HSE06 predicts that Tc$_{Al}$ in wurtzite aluminum nitride in No. 186 (charge -2, spin 2, about Cs symmetry, nucleus: Tc with 4 N at 2.13 to 2.28 Å, part of the defect and with the most spin) (remark: transition-metal guests' couplings missed their lab check; the orbital term is left out, and may be large) has an isotropic hyperfine coupling constant a$_{iso}$ of ⁹⁹Tc of -127 MHz and a ⁹⁹Tc dipolar hyperfine constant b (A∥ = a + 2b) of 26.6 MHz.